Simulation summary

GGA-PBEsol predicts that monoclinic Ba2SrCaTe4 (P2/m) has a frequency of the lowest Γ-point optical mode (negative values denote imaginary frequencies) of 43.96 cm-1, an average electronic part of the relative permittivity of 6.474, a directionally averaged lattice thermal conductivity κL at 300 K of 3.946 W/(m·K), a mean phonon thermal conductivity κph at 300 K, excluding phonon-isotope scattering of 4.007 W/(m·K) and a directionally averaged long-wavelength refractive index of 2.545.
PET-OMat-S+D3(BJ) (machine-learned potential) predicts that MgCdSTe (P3m1) (+1% uniaxial strain along [0001]) has a frequency of the lowest Γ-point optical mode (negative values denote imaginary frequencies) of 34.67 cm-1.
r²SCAN gives hexagonal CsY2TlTe4 (P-6m2) a frequency of the lowest Γ-point optical mode (negative values denote imaginary frequencies) of 29.53 cm-1.
MACE-MPA-0 (machine-learned potential) gives LiCdAlTe3 (Cm) a frequency of the lowest Γ-point optical mode (negative values denote imaginary frequencies) of 39.01 cm-1.
GGA-PBEsol gives TaNb2Rh3 (P4/mmm) a frequency of the lowest Γ-point optical mode (negative values denote imaginary frequencies) of 80.44 cm-1, a ρph(300 K) in the ab plane of 15.62 μΩ cm, a ρc (phonon-limited, 300 K) of 16.09 μΩ cm, a λep of 0.778 and a mean free path of electrons at 300 K of 5.045 nm.
r²SCAN gives monoclinic Rb4HCl2Br (P2/m) (-0.5% uniaxial strain along [100]) a frequency of the lowest Γ-point optical mode (negative values denote imaginary frequencies) of 36.20 cm-1.
r2SCAN+D3(BJ) predicts that orthorhombic CaO4Br2 (Ccce) has a frequency of the lowest Γ-point optical mode (negative values denote imaginary frequencies) of 73.10 cm-1.
DFT-LDA predicts that trigonal GeSnS3Te (P3m1) has a frequency of the lowest Γ-point optical mode (negative values denote imaginary frequencies) of 30.99 cm-1.
HSE gives spinel CdIn2O4 (Fd-3m) (-1.2% biaxial strain in the (111) plane) a frequency of the lowest Γ-point optical mode (negative values denote imaginary frequencies) of 84.75 cm-1.
r²SCAN gives LaInSi (P63/mmc) a frequency of the lowest Γ-point optical mode (negative values denote imaginary frequencies) of -71.29 cm-1.
GGA-PBEsol gives CoB (P-6m2) a frequency of the lowest Γ-point optical mode (negative values denote imaginary frequencies) of 563.2 cm-1.
SevenNet-0 (machine-learned potential) gives monoclinic Na2Ga2OSe3 (C2) a frequency of the lowest Γ-point optical mode (negative values denote imaginary frequencies) of 53.75 cm-1.
PET-OMat-S (machine-learned potential) gives orthorhombic In3Ga2AlAs6 (Pmm2) a frequency of the lowest Γ-point optical mode (negative values denote imaginary frequencies) of 41.28 cm-1, a directionally averaged lattice thermal conductivity κL at 300 K of 12.53 W/(m·K) and a mean phonon thermal conductivity κph at 300 K, excluding phonon-isotope scattering of 12.58 W/(m·K).
r²SCAN predicts that PbRhCl6 (R-3m) has a frequency of the lowest Γ-point optical mode (negative values denote imaginary frequencies) of -30.82 cm-1.
GGA-PBEsol gives trigonal TiPdB (P-3m1) a frequency of the lowest Γ-point optical mode (negative values denote imaginary frequencies) of 76.89 cm-1, a ρph(300 K) in the ab plane of 5.263 μΩ cm, a ρc (phonon-limited, 300 K) of 53.66 μΩ cm, a λep of 0.188 and a mean free path of electrons at 300 K of 14.88 nm.
PET-OMAD-S+D3(BJ) (machine-learned potential) predicts that hexagonal Ga2TeSe (P-6m2) (+1.2% uniaxial strain along [11-20]) has a frequency of the lowest Γ-point optical mode (negative values denote imaginary frequencies) of 25.67 cm-1.
PET-OMat-S (machine-learned potential) predicts that rhombohedral Ba3Sb2O8 (R-3m) (-1.2% biaxial strain in the (0001) plane) has a frequency of the lowest Γ-point optical mode (negative values denote imaginary frequencies) of -45.51 cm-1.
r²SCAN gives CsInW2O8 (P-3m1) (-2% biaxial strain in the (10-10) plane) a frequency of the lowest Γ-point optical mode (negative values denote imaginary frequencies) of -48.50 cm-1, an average electronic part of the relative permittivity of 2.744 and a directionally averaged long-wavelength refractive index of 1.657.
rev-vdW-DF2 predicts that rhombohedral InTe (R3m) has a frequency of the lowest Γ-point optical mode (negative values denote imaginary frequencies) of 32.26 cm-1.
CHGNet 0.3.0 (machine-learned potential) predicts that Ba6InGaO10 (I-42m) (+1.5% biaxial strain in the (001) plane) has a frequency of the lowest Γ-point optical mode (negative values denote imaginary frequencies) of -80.23 cm-1.
MEAM (force field) gives cubic Co3Ni (Pm-3m) (at 6 GPa) a frequency of the lowest Γ-point optical mode (negative values denote imaginary frequencies) of 217.2 cm-1.
PET-OMAD-S (machine-learned potential) gives hexagonal Zr3Pt2PdZn3 (P-62m) a frequency of the lowest Γ-point optical mode (negative values denote imaginary frequencies) of 97.30 cm-1.
HSE06+D3(BJ) gives trigonal HfPt3S8 (P-3m1) (-1.5% biaxial strain in the (0001) plane) a frequency of the lowest Γ-point optical mode (negative values denote imaginary frequencies) of 28.37 cm-1.
MACE-MPA-0 (machine-learned potential) predicts that trigonal K3Nb2BiO9 (P-3m1) has a frequency of the lowest Γ-point optical mode (negative values denote imaginary frequencies) of -31.05 cm-1.
PBEsol+D3(BJ) predicts that alpha-MgCl2 (R-3m) has a frequency of the lowest Γ-point optical mode (negative values denote imaginary frequencies) of 162.2 cm-1.
PET-OMat-S (machine-learned potential) predicts that tetragonal SrPdSn2Si (I4mm) has a frequency of the lowest Γ-point optical mode (negative values denote imaginary frequencies) of 82.18 cm-1.
HSE predicts that Cs2Cd2SSe2 (C2/m) has a frequency of the lowest Γ-point optical mode (negative values denote imaginary frequencies) of 29.60 cm-1.
GGA-PBEsol gives LiVTe2 (P63/mmc) a frequency of the lowest Γ-point optical mode (negative values denote imaginary frequencies) of 36.55 cm-1.
PET-OMAD-S (machine-learned potential) predicts that WRhPt (Imm2) has a frequency of the lowest Γ-point optical mode (negative values denote imaginary frequencies) of 109.7 cm-1.
r²SCAN gives tetragonal VNi6Bi (P4/mmm) (-2% biaxial strain in the (001) plane) a frequency of the lowest Γ-point optical mode (negative values denote imaginary frequencies) of -32.34 cm-1.
GGA-PBEsol predicts that orthorhombic In3Al2P3As2 (Imm2) has a frequency of the lowest Γ-point optical mode (negative values denote imaginary frequencies) of 49.96 cm-1.
SevenNet-0 (machine-learned potential) gives monoclinic Al2SSe2 (Cm) a frequency of the lowest Γ-point optical mode (negative values denote imaginary frequencies) of 47.39 cm-1.